Formula & Symmetry & Method & Theoretical energy gap [eV] \\
\hline
CdGe$_2$MgRh$_8$Zn$_4$ & I4/mmm, tetragonal & LDA & 0.00 \\